First-principles data

RPBE//rev-vdW-DF2 gives NH3* dissociation to NH2* and H* on the Ru(0001) surface with 1.3 preadsorbed EtCp ligands per nm² (1.59 nm² surface supercell) (remark: the clean surface's cell may differ in width) a transition-state energy relative to that on the clean surface, both referenced to the gas phase of 0.27 eV. optB88-vdW//rev-vdW-DF2 gives the reaction BH3* + Cl* → BH2* + HCl* on Rh(111) precovered with 4.0 Cl per nm² (1.01 nm² cell) (remark: the same calculation in rev-vdW-DF2 missed its lab check on clean surfaces' barriers; only an estimate, as no saddle converged; the clean surface's value is doubtful; the top lies below the separated reactants or products) a transition-state energy relative to that on the clean surface, both referenced to the gas phase of 0.00 eV. r2SCAN+rVV10//rev-vdW-DF2 predicts that cleavage of adsorbed SiBr into coadsorbed Br and Si on an Mo(110) surface with a preexisting Si coverage of 14.3 nm⁻² (1.12 nm² surface supercell) (remark: the same calculation in rev-vdW-DF2 missed its lab check on clean surfaces' barriers; the surface itself rearranges; a lower path, on which other bonds change too, may exist; the clean surface's value is doubtful) has a transition-state energy relative to that on the clean surface, both referenced to the gas phase of 1.93 eV.